Calculated properties

Compound  Case  Theory  Remark  Result
3C-SiC:In (F-43m, [In] = 1.5×10²¹ cm⁻³, 3.12% of Si sites)  periodic array of neutral dopants, at the undoped r2SCAN lattice, no spin-orbit coupling  HSE06 on r²SCAN geometries  not checked against measurements; its carriers are neither clearly free nor bound; the valence band edge is ill-defined  calculated mean height above the valence band edge of the minority-spin impurity band in the forbidden gap 0.29 eV; calculated offset from the valence band maximum to the lower edge of the minority-spin in-gap dopant band 0.11 eV; calculated upper edge of the minority-spin impurity band in the gap, measured from the valence band maximum 0.39 eV; filling fraction of the minority-spin dopant-induced band in the bandgap 50 %; In character of the minority-spin in-gap impurity band 13 %; contribution of the atoms neighboring In to the minority-spin in-gap impurity band 31 %
3C-SiC:In (F-43m, [In] = 1.8×10²¹ cm⁻³, 3.7% of Si sites)  periodic array of neutral dopants, at the undoped r2SCAN lattice, no spin-orbit coupling  DFT (r2SCAN)  not checked against measurements; its carriers are neither clearly free nor bound; the valence band edge is ill-defined  calculated mean height above the valence band edge of the minority-spin impurity band in the forbidden gap 0.22 eV; calculated offset from the valence band maximum to the lower edge of the minority-spin in-gap dopant band -0.06 eV; calculated upper edge of the minority-spin impurity band in the gap, measured from the valence band maximum 0.47 eV; filling fraction of the minority-spin dopant-induced band in the bandgap 54 %; In character of the minority-spin in-gap impurity band 15 %; contribution of the atoms neighboring In to the minority-spin in-gap impurity band 35 %
3C-SiC (F-43m) with Al on 0.926% of the C sites (4.5×10²⁰ cm⁻³)  periodic array of neutral dopants, at the undoped r2SCAN lattice, no spin-orbit coupling  LAK on r²SCAN geometries  not checked against measurements  calculated mean height above the valence band edge of the minority-spin impurity band in the forbidden gap 1.30 eV; calculated offset from the valence band maximum to the lower edge of the minority-spin in-gap dopant band 1.25 eV; calculated upper edge of the minority-spin impurity band in the gap, measured from the valence band maximum 1.35 eV; filling fraction of the minority-spin dopant-induced band in the bandgap 67 %; Al character of the minority-spin in-gap impurity band 20 %; contribution of the atoms neighboring Al to the minority-spin in-gap impurity band 31 %